DFT results

compound  space group  system  functional  remark  result
electron-attachment-induced cleavage of vapor-phase WOCl3 into neutral WCl3 and the atomic oxygen anion  -  -  ωB97M-V//ωB97X-D3(BJ)  not checked against measurements  thermochemical threshold energy at 0 K 5.39 eV
wurtzite GaN  P63mc  interstitial F, net spin 1 μB at charge 0 and 0 μB at charge -1  HSE06 hybrid DFT  one charge is never the lowest (negative U); from an extrapolated curve; such barriers missed their lab check, and real ones can be far lower  Marcus capture barrier (electron capture at charge 0) 0.11 eV; classical capture barrier from the configuration-coordinate curves (hole capture at charge -1) 0.16 eV; Marcus capture barrier (hole capture at charge -1) 0.15 eV
amorphous InGaZnO4  -  In atom (bonded to 6 O; 3.02 Å from the defect) at interstitial H (charge -1; as a hydroxyl; nearest metals In at 2.4 Å, Zn at 2.5 Å, Ga at 2.6 Å, Zn at 2.9 Å and In at 3.0 Å)  r2SCAN meta-GGA  not checked against measurements; a learned potential made the glass; the structure isn't a minimum in HSE06; it may ionize in a larger cell; metals trap two of the electrons, and in HSE06 such forms are almost never as stable as charge +1; without the cell's charged background, about 0.2 eV higher per unit of positive charge; with the core hole its sign may differ  initial-state In 1s binding-energy shift (relative to its element's mean in the defect-free film) 0.40 eV; initial-state In 1s binding-energy shift (relative to the same atom without the defect) 0.30 eV
TiSi2  Fddd  0.2 at.% excess Si, with a the shortest axis and c the longest  PBEsol + dilute-defect thermodynamics  the same calculation in r2SCAN missed its lab check on diffusion in compounds  effective activation energy at 300 °C of diffusion by the Si vacancy, formation plus migration (along c) 4.41 eV; effective activation energy at 300 °C of diffusion by the Ti vacancy, formation plus migration (along c) 4.48 eV; effective activation energy at 300 °C of diffusion by the Si interstitial, formation plus migration (along c) 1.89 eV; effective activation energy at 300 °C of diffusion by the Ti interstitial, formation plus migration (along c) 6.91 eV
fluorinated silica glass (SiOF) at 7 at.% F (simulated as Si36F8O68)  -  one HCl molecule, at one supercell's bottleneck, ringed by 8 Si and 8 O atoms and centred 2.35 Å from the nearest atom of the empty host, with a closest H–O contact of 1.61 Å  transition-state theory on r²SCAN+rVV10  not checked against measurements; the glass is a bond-switching model; may hold only below about 10^5 Pa; uncertain by an order of magnitude or more; a real film may be far more permeable  log10 of the permeability in mol/(m s Pa) (that cell's, dilute gas, 25 °C) -23.3
CHCHCHCHC* fragmentation step giving CHCHCHC* + CH* on a TiN(100) slab with an N/Ti mixed termination  -  -  rev-vdW-DF2  this method missed its lab check  activation barrier from the adsorbed reactant 1.10 eV
4H-SiC  -  Nb-for-C substitution, at the 2a Wyckoff position with 4 Si nearest neighbours, average distance 1.89 Å  r²SCAN with HSE06 band edges  less sure for a partly filled d or f shell; an unsure finite-size correction; the host's gap may be too narrow  transition level above valence band (+3/+2) 0.40 eV; transition level below conduction band (+3/+2) 2.74 eV
a Si dangling bond (backed by three N) with As in place of the Si near the interface of SiO2 on Si3N4  -  2.0 Å into the amorphous Si3N4 from interface 1  HISS  one site in one model; the glass itself may hold the carrier; the defect moves or rebonds away from this site; the same calculation in HSE06 missed its lab check  transition level above valence band of amorphous Si3N4 (0/-2) 4.48 eV
monoclinic HfO2  -  defect pair of a C-for-O substitution and an interstitial H atom, O site with 3 Hf ligands, mean bond length 2.08 Å, net spin moment 1 μB when the charge is +2 and 0 μB when it is +1  r2SCAN meta-GGA  it has rearranged away from the named sites; one charge is never the lowest (negative U); such values missed their lab check  emission width at 0 K (electron capture at charge +2) 0.52 eV
H-terminated Ge(100)-(2×1), one H per surface dimer atom  -  SiH3Cl adsorbed, supercell area of 1.28 nm²  HSE06-D3(BJ)//r²SCAN+rVV10  not checked against measurements  molecular adsorption energy (negative if bound) -0.41 eV
amorphous Ta2O5 film with TiN(001) top and bottom electrodes and 5.2 × 10¹⁴ cm⁻² of extra oxygen  -  mean line of the regular Ta atoms 3 to 5.5 Å from the metal in the amorphous Ta2O5 in a stack  PBEsol on r²SCAN geometries  one small model of the interface  standard deviation over atoms of the initial-state Ta 4f shift 0.29 eV
formation of AlBr2* and CH3CH(CH2)CH3* from Al(CH3CH(CH2)CH3)Br2* on the Al3Ti(110) surface terminated by aluminum  -  -  rev-vdW-DF2  this method puts whole depositions too far uphill  reaction energy (each species adsorbed separately) 0.28 eV
zinc-blende BP  -  Ti-for-B substitution, relaxed off-site Ti configuration, +1 charge state  r2SCAN meta-GGA  -  displacement of Ti from the lattice site 0.84 Å
gaseous TaF4(OH2)  -  name: aquatetrafluorotantalum  ωB97M-V//ωB97X-D3(BJ)  not checked against measurements  adiabatic electron affinity (the anion is in loosely held pieces) 1.71 eV
S–Hf pair (neutral atoms, isolated)  -  spin-polarized (unrestricted), lowest state found  scalar-relativistic r²SCAN  -  expectation value of S² (0.6 Å apart) 0.00; expectation value of S² (0.7 Å apart) 0.00; expectation value of S² (0.8 Å apart) 0.00; expectation value of S² (0.9 Å apart) 2.01; expectation value of S² (1 Å apart) 2.00; expectation value of S² (1.1 Å apart) 1.01
amorphous 1:3:2 indium-gallium-zinc oxide  -  O atom (bonded to 2 Ga and 1 Zn; 3.52 Å from the defect) at an O vacancy holding one H (charge +1; as H on metal; the missing O was bonded to 1 In, 1 Ga and 1 Zn; nearest metals Zn at 1.8 Å, In at 2.2 Å, Ga at 2.7 Å, Zn at 3.3 Å and Zn at 3.7 Å)  LAK on r²SCAN geometries  such values missed their lab check; a learned potential made the glass  quadrupole coupling C_Q of ¹⁷O 4.78 MHz
amorphous 3:1:1 indium-gallium-zinc oxide  -  In atom (bonded to 4 O; 3.21 Å from the defect) at an O vacancy holding two H (charge +2; as one H on metal and a hydroxyl; the missing O was bonded to 3 In and 1 Ga; nearest metals Ga at 1.7 Å, In at 2.3 Å, In at 2.6 Å, In at 2.9 Å and In at 3.3 Å)  r2SCAN meta-GGA  not checked against measurements; a learned potential made the glass; without the cell's charged background, about 0.2 eV higher per unit of positive charge; with the core hole its sign may differ  initial-state In 1s binding-energy shift (relative to its element's mean in the defect-free film) -0.07 eV; initial-state In 1s binding-energy shift (relative to the same atom without the defect) 0.07 eV
the aqueous cleavage of the Ga-As bond of Ga(OH)2(H2O)-AsH2 (a cluster model of GaAs) by H3PO4  -  2 further explicit waters, etchant at 1 mol/L, a path on which the metal first binds the new group  LC-ωPBE-D3(BJ)/SMD//B3LYP-D4  this method missed its lab check; in ωB97M-V/SMD it lies below a neighboring minimum, so is no barrier from that side; includes the metal's uptake of water; the metal may hold too few waters  Gibbs energy of the third transition state relative to the separated reactants (Ga-As breaks, 25 °C) -15.0 kJ/mol
C interstitial at the asymmetric Σ27 (1 -4 1)/(-11 -4 5) grain boundary in bcc W (θ = 35.4°)  -  site ranked 11 of 77 by stability with a machine-learned interatomic potential (1 = most stable), 0.78 solute atoms/nm²  DFT (PBEsol)  not checked against measurements  segregation energy from its most stable site in bulk W (negative if bound) -2.38 eV
appearance of Cl⁺ from gaseous RhClBr2 under electron impact (co-products: RhBr2 + 2 e⁻)  -  -  CCSD(T)//ωB97X-D3(BJ)  not checked against measurements; a ground state's spin is unsure  thermochemical threshold energy at 0 K 15.17 eV
gas-phase dissociative ionization e⁻ + HfEt(NMe2) → HfEt + NMe2⁺ + 2 e⁻  -  -  ωB97M-V//ωB97X-D3(BJ)  not checked against measurements; the spin-orbit correction may lower a closed shell slightly too much; a ground state's spin is unsure; the ion is taken intact, though it has a lower isomer  thermochemical threshold energy at 0 K 12.76 eV
Mg-doped tetragonal (P42/nmc) ZrO2 with Mg on 6.25% of cation sites and compensating vacancies on 3.12% of O sites  -  +2% biaxial strain relative to the polar phase's (001) plane, lowest-energy orientation for this phase, one Zr30Mg2O62 SQS cell  r²SCAN+rVV10  not checked against measurements; the tetragonal cell is distorted, and is tetragonal only on average  shortest edge of the pseudocubic cell 5.032 Å; middle edge of the pseudocubic cell 5.168 Å; longest edge of the pseudocubic cell 5.344 Å
gas-phase reaction BCl3⁻ → BCl2⁻ + Cl  -  -  ωB97M-V//ωB97X-D3(BJ)  not checked against measurements  dissociation energy at 0 K 4.15 eV
the reaction Ta(cyclo[CCHCHCHCH])* → Ta* + cyclo[CCHCHCHCH]* on N-terminated ε-TaN(10-11)  -  -  r²SCAN+rVV10//rev-vdW-DF2  this method puts whole depositions too far uphill  reaction energy (each species adsorbed separately) 1.06 eV
SiCl2 adsorbed on Si-terminated CoSi2(111) precovered with 10.8 O per nm²  -  1.12 nm² cell  rev-vdW-DF2  this method missed its lab check on clean surfaces; the surface itself rearranges; the layer rearranges into a lower form than its reference; an adsorbed state may be short-lived; the layer has a lower arrangement that the search missed; may include a further rebuilding of the surface  adsorption energy (negative if bound) -1.26 eV; change in adsorption energy from the clean surface (positive if weaker) 0.99 eV
gas-phase reaction ReI(CO)5 → ReI(CO)4 + CO  -  -  CCSD(T)//PBE0-D3(BJ)  not checked against measurements  bond dissociation enthalpy at 298 K 131.0 kJ/mol
bare RuAl(110)  -  surface Al atom (bonded to 6 Ru and 3 Al, and to C and Co of the adsorbate; 0.1 Å below the adsorbate-free surface's top heavy atom) beside reacted Co(CO)3(NO) (split into C2CoNO3 (on Al and Ru) and CO (on Ru)), coverage 1.00 per nm²  PBEsol ΔSCF on r²SCAN+rVV10 geometries  its lab check passed, but had no case like this; other products may be lower  core-level Al 2p3/2 binding-energy shift (relative to the substrate's own line) 0.41 eV
adlayer of vtms on Cu(111)  -  1.41 nm² cell, vtms: vinyltrimethylsilane, SiC5H12  rev-vdW-DF2  at best metastable in rev-vdW-DF2  work function (2.8 per nm²) 3.62 eV; mean Bader charge per adsorbate (2.8 per nm²) -0.16 e
Si(100)-(2×1):H with one H bonded to each Si of every dimer  -  band of the antisymmetric Ru-C stretch of CH bonded to two C and Ru (mixed with the skeletal bend at CH bonded to two C and Ru; one mode per cell) at the reacting site after the step Si-H* + RuCp2 → Si-Ru(C5H5)* + CpH, simulation cell of 1.2 nm²  DFT (PBEsol)  not checked against measurements; the product may have lower forms  infrared intensity (per cell, field normal to the surface) 1.6 km/mol
bixbyite In2O3  -  Sn-for-In substitution, 8a site, 6-fold coordinated by O, average neighbour distance 2.18 Å, with elemental reservoirs  r²SCAN with HSE06 band edges  not checked against measurements  formation energy with Fermi level in mid gap -1.37 eV; most stable charge with Fermi level in mid gap 1 e
vacancy-compensated Al-doped Pca2₁ HfO2, Al on 6.25% of cation sites and vacancies on 1.56% of O sites  -  0% biaxial strain relative to the polar phase's (111) plane, lowest-energy orientation for this phase, one Hf30Al2O63 SQS cell  r²SCAN+rVV10  -  volume per cation site 32.81 Å³; mean in-plane stress (positive if tensile) -0.4 GPa
wurtzite GaN with Zn on 16.7% of the cation sites and Zr on 16.7% of the cation sites  -  (0001) film at +2% biaxial strain, one quasi-random Ga32Zn8Zr8N48 cell, single domain  DFT-LDA  not checked against measurements  piezoelectric constant e33 2.44 C/m²; piezoelectric constant e31 -0.41 C/m²; piezoelectric constant e15 -0.20 C/m²; piezoelectric constant e31,f of a clamped film -1.56 C/m²